| compound | space group | method | result |
|---|---|---|---|
| ScNiSn | Pnma | DFT-r2SCAN | square root of the per-axis mean-square displacement (MSD) of Sc at 298 K 0.093 Å; square root of the per-axis mean-square displacement (MSD) of Ni at 298 K 0.097 Å; square root of the per-axis mean-square displacement (MSD) of Sn at 298 K 0.086 Å |
| Na$_{3}$NiH$_{5}$ | Cmcm, #63 | DFT-r2SCAN | square root of the per-axis mean-square displacement (MSD) of Na at 298 K 0.145 Å; square root of the per-axis mean-square displacement (MSD) of Ni at 298 K 0.103 Å; square root of the per-axis mean-square displacement (MSD) of H at 298 K 0.223 Å |